Simulation summary

DFT-r2SCAN gives YOBr (space group Pmmn) a total magnetic moment per atom of 0.0 Bohr magnetons per atom.
DFT-r2SCAN gives B11 ZrAg a total magnetic moment per atom of 0.0 Bohr magnetons per atom.
r²SCAN+D4 gives CdF2·2H2O (space group C2/m) a total magnetic moment per atom of 0.0 Bohr magnetons per atom.
DFT-r2SCAN predicts that NaFeIO6 (space group P312) (remark: the magnetic order is undecided) has a total magnetic moment per atom of 0.2 Bohr magnetons per atom.
r²SCAN+rVV10 predicts that TlAuCl2 (space group C2/m) has a total magnetic moment per atom of 0.0 Bohr magnetons per atom.
r²SCAN+rVV10 predicts that CsCu2As (space group Fd-3m) has a total magnetic moment per atom of 0.0 Bohr magnetons per atom.
DFT-PBE predicts that LaC2 (space group Pa-3) has a total magnetic moment per atom of 0.0 Bohr magnetons per atom.
r²SCAN+rVV10 predicts that NbNiTe2 (space group Pmna) has a total magnetic moment per atom of 0.0 Bohr magnetons per atom.
DFT-r2SCAN predicts that CaMgBeP2 (space group P3m1) has a total magnetic moment per atom of 0.0 Bohr magnetons per atom.
DFT-r2SCAN gives La2Pd2Cu15 (space group R-3m) a total magnetic moment per atom of 0.0 Bohr magnetons per atom.
DFT-PBE predicts that cubic Rb2S has a total magnetic moment per atom of 0.0 Bohr magnetons per atom.
HSEsol predicts that RbKS (space group Pnma) has a total magnetic moment per atom of 0.0 Bohr magnetons per atom.
DFT-r2SCAN predicts that Cs2PdI5 (space group P4/mmm) has a total magnetic moment per atom of 0.0 Bohr magnetons per atom.
DFT-r2SCAN gives Li4YCuSn2 (space group R3m) a total magnetic moment per atom of 0.0 Bohr magnetons per atom.
DFT-r2SCAN predicts that Zr2AgIn (space group P4/mmm) has a total magnetic moment per atom of 0.0 Bohr magnetons per atom.
DFT-r2SCAN predicts that KNiCoSe3 (space group C2221) has a total magnetic moment per atom of 0.0 Bohr magnetons per atom.